Computed values

| crystal | system | method | effective coordination number of Mg | mean bond length of Mg [Å] | effective coordination number of Zr | mean bond length of Zr [Å] | effective coordination number of O | mean bond length of O [Å] |
|---|---|---|---|---|---|---|---|---|
| polar orthorhombic (Pca21) ZrO2 with Mg on 6.25% of the cation sites and compensating vacancies on 3.12% of the O sites | clamped to the polar phase's (111) plane at 0% biaxial strain, in its own lowest orientation, one quasi-random Zr30Mg2O62 cell | r2SCAN+rVV10 | 5.4 | 2.085 | 6.5 | 2.136 | 3.4 | 2.134 |